DFT results

barium lanthanum oxide Ba3La4O9 [No. 146], (02-27) face; r2SCAN; surface formation energy: 0.73 J m-2
intermetallic Sr2MgNi16(11-23) surface [No. 160]; r2SCAN; surface formation energy: 1.59 J m-2